[r2SCAN] amorphous In-Ga oxide (In:Ga = 2:1), O atom (bonded to 3 In and 1 Ga; 3.99 Å from the defect) at interstitial H (charge -1; as a hydroxyl; nearest metals In at 2.8 Å, In at 2.9 Å, Ga at 2.9 Å, In at 3.0 Å and In at 3.1 Å) (remark: not checked against measurements; a learned potential made the glass; metals trap two of the electrons, and in HSE06 such forms are almost never as stable as charge +1; includes a lasting rearrangement of the glass; without the cell's charged background, about 0.2 eV higher per unit of positive charge; with the core hole its sign may differ): initial-state contribution to the O 1s binding energy shift from the average over O atoms in the defect-free film = 0.12 eV, initial-state contribution to the O 1s binding energy shift, referenced to the same atom with no defect present = 0.09 eV
[r2SCAN] amorphous gallium zinc oxide with an atomic Ga:Zn ratio of 2:1, O atom (bonded to 2 Ga and 1 Zn; 2.87 Å from the defect) at interstitial H (charge +1; as a hydroxyl; nearest metals Ga at 2.4 Å, Ga at 2.5 Å, Zn at 2.5 Å, Ga at 2.6 Å and Ga at 3.4 Å) (remark: not checked against measurements; a learned potential made the glass; includes a lasting rearrangement of the glass; without the cell's charged background, about 0.2 eV higher per unit of positive charge; with the core hole its sign may differ): initial-state contribution to the O 1s binding energy shift from the average over O atoms in the defect-free film = 0.15 eV, initial-state contribution to the O 1s binding energy shift, referenced to the same atom with no defect present = 0.14 eV
[r2SCAN] amorphous In-Ga-Zn-O (In:Ga:Zn = 1:4:1), O atom (bonded to 2 Ga and 1 Zn; 2.86 Å from the defect) at an O vacancy (charge +2; the missing O was bonded to 2 Ga and 2 Zn; nearest metals Ga at 2.0 Å, Zn at 2.4 Å, Ga at 2.8 Å, Zn at 2.9 Å and Zn at 3.3 Å) (remark: not checked against measurements; a learned potential made the glass; without the cell's charged background, about 0.2 eV higher per unit of positive charge; with the core hole its sign may differ): initial-state contribution to the O 1s binding energy shift from the average over O atoms in the defect-free film = 0.28 eV, initial-state contribution to the O 1s binding energy shift, referenced to the same atom with no defect present = 0.21 eV
[r2SCAN] amorphous indium zinc oxide with an atomic In:Zn ratio of 5:1, O atom (bonded to 4 In; 2.50 Å from the defect) at an O vacancy (charge +2; the missing O was bonded to 4 In; nearest metals In at 2.0 Å, In at 2.5 Å, In at 2.9 Å, In at 3.0 Å and Zn at 3.2 Å) (remark: not checked against measurements; a learned potential made the glass; includes a lasting rearrangement of the glass; without the cell's charged background, about 0.2 eV higher per unit of positive charge; with the core hole its sign may differ): initial-state contribution to the O 1s binding energy shift from the average over O atoms in the defect-free film = 0.45 eV, initial-state contribution to the O 1s binding energy shift, referenced to the same atom with no defect present = 0.41 eV
[r2SCAN] amorphous gallium zinc oxide with an atomic Ga:Zn ratio of 1:1, O atom (bonded to 2 Ga and 1 Zn; 3.61 Å from the defect) at interstitial H (charge +1; as a hydroxyl; nearest metals Ga at 2.3 Å, Zn at 2.4 Å, Zn at 2.5 Å, Ga at 2.7 Å and Ga at 2.8 Å) (remark: not checked against measurements; a learned potential made the glass; without the cell's charged background, about 0.2 eV higher per unit of positive charge; with the core hole its sign may differ): initial-state contribution to the O 1s binding energy shift from the average over O atoms in the defect-free film = -0.12 eV, initial-state contribution to the O 1s binding energy shift, referenced to the same atom with no defect present = 0.20 eV
[r2SCAN] amorphous In-Ga-Zn-O (In:Ga:Zn = 1:2:1), O atom (bonded to 3 Ga; 1.70 Å from the defect) at interstitial H (charge -1; as a hydroxyl; nearest metals Zn at 2.5 Å, Zn at 2.5 Å, Ga at 2.6 Å, Ga at 2.6 Å and Ga at 2.9 Å) (remark: not checked against measurements; a learned potential made the glass; metals trap two of the electrons, and in HSE06 such forms are almost never as stable as charge +1; includes a lasting rearrangement of the glass; without the cell's charged background, about 0.2 eV higher per unit of positive charge; with the core hole its sign may differ): initial-state contribution to the O 1s binding energy shift from the average over O atoms in the defect-free film = 0.43 eV, initial-state contribution to the O 1s binding energy shift, referenced to the same atom with no defect present = 0.19 eV
[r2SCAN] amorphous gallium zinc oxide with an atomic Ga:Zn ratio of 1:5, O atom (bonded to 1 Ga and 3 Zn; 3.26 Å from the defect) at interstitial H (charge -1; as H on metal; nearest metals Zn at 1.6 Å, Ga at 2.6 Å, Zn at 2.7 Å, Zn at 3.0 Å and Ga at 3.0 Å) (remark: not checked against measurements; a learned potential made the glass; usually not the lowest form at this charge; includes a lasting rearrangement of the glass; without the cell's charged background, about 0.2 eV higher per unit of positive charge; with the core hole its sign may differ): initial-state contribution to the O 1s binding energy shift from the average over O atoms in the defect-free film = 0.30 eV, initial-state contribution to the O 1s binding energy shift, referenced to the same atom with no defect present = 0.16 eV
[r2SCAN] amorphous indium gallium oxide with an atomic In:Ga ratio of 3:1, O atom (bonded to 2 In and 2 Ga; 3.93 Å from the defect) at an O vacancy holding one H (charge +1; as H on metal; the missing O was bonded to 3 In and 1 Ga; nearest metals Ga at 2.0 Å, In at 2.1 Å, In at 2.2 Å, In at 2.4 Å and In at 3.6 Å) (remark: not checked against measurements; a learned potential made the glass; without the cell's charged background, about 0.2 eV higher per unit of positive charge; with the core hole its sign may differ): initial-state contribution to the O 1s binding energy shift from the average over O atoms in the defect-free film = -0.23 eV, initial-state contribution to the O 1s binding energy shift, referenced to the same atom with no defect present = 0.14 eV
[r2SCAN] amorphous In-Ga-Zn-O (In:Ga:Zn = 3:2:1), O atom (bonded to 2 In and 2 Zn; 3.25 Å from the defect) at an O vacancy (charge 0; the missing O was bonded to 1 In, 1 Ga and 1 Zn; nearest metals Zn at 1.5 Å, Ga at 1.7 Å, In at 2.5 Å, In at 3.1 Å and Ga at 3.4 Å) (remark: not checked against measurements; a learned potential made the glass; with the core hole its sign may differ): initial-state contribution to the O 1s binding energy shift from the average over O atoms in the defect-free film = -0.35 eV, initial-state contribution to the O 1s binding energy shift, referenced to the same atom with no defect present = -0.04 eV
[r2SCAN] amorphous In-Ga-Zn oxide (In:Ga:Zn = 3:1:1), O atom (neighbours Ga at 1.84 Å (which has 4 O), Ga at 1.98 Å (5 O), In at 2.14 Å (6 O); 2.47 Å from the defect) at interstitial H (charge -1; as H on metal; nearest metals Ga at 1.8 Å, In at 1.9 Å, Zn at 3.0 Å, In at 3.4 Å and In at 3.4 Å) (remark: not checked against measurements; a learned potential made the glass; usually not the lowest form at this charge; without the cell's charged background, about 0.2 eV higher per unit of positive charge; with the core hole its sign may differ): initial-state contribution to the O 1s binding energy shift from the average over O atoms in the defect-free film = -0.21 eV, initial-state contribution to the O 1s binding energy shift, referenced to the same atom with no defect present = -0.68 eV
[r2SCAN] amorphous indium gallium oxide with an atomic In:Ga ratio of 1:2, O atom (bonded to 1 In and 2 Ga; 2.61 Å from the defect) at interstitial H (charge -1; as H on metal; nearest metals Ga at 1.7 Å, In at 2.1 Å, Ga at 2.5 Å, Ga at 3.1 Å and Ga at 3.4 Å) (remark: not checked against measurements; a learned potential made the glass; usually not the lowest form at this charge; without the cell's charged background, about 0.2 eV higher per unit of positive charge; with the core hole its sign may differ): initial-state contribution to the O 1s binding energy shift from the average over O atoms in the defect-free film = 0.05 eV, initial-state contribution to the O 1s binding energy shift, referenced to the same atom with no defect present = -0.17 eV
[r2SCAN] Ga2O3 in the amorphous state, O atom (bonded to 3 Ga; 3.68 Å from the defect) at interstitial H (charge +1; as a hydroxyl; nearest metals Ga at 2.4 Å, Ga at 2.4 Å, Ga at 2.8 Å, Ga at 3.0 Å and Ga at 3.3 Å) (remark: not checked against measurements; a learned potential made the glass; without the cell's charged background, about 0.2 eV higher per unit of positive charge; with the core hole its sign may differ): initial-state contribution to the O 1s binding energy shift from the average over O atoms in the defect-free film = 0.18 eV, initial-state contribution to the O 1s binding energy shift, referenced to the same atom with no defect present = 0.19 eV